| compound | space group | system | functional | remark | result | observed |
|---|---|---|---|---|---|---|
| In2BrCl | Pmmm | 3 + 3 superlattice | PBEsol | doubtful | hole effective mass (harmonic mean over directions) 0.234 m_0 | - |
| monoclinic AgCuAuI₂Br₂ | #5 | 1/1 superlattice | r²SCAN | - | mean I–neighbor distance (3 nearest neighbors) 2.685 Å; mean Br–neighbor distance (3 nearest neighbors) 2.620 Å | - |
| SrCu2O2 | I41/amd | - | vdW-DF2 | - | effective mass of electrons 1.12 m_0 | - |
| alpha-PtO₂ | #164 | - | rVV10 | - | formation enthalpy -0.61 eV per atom | PtO2 (phase not stated): formation enthalpy = -134 kJ/mol (298 K) |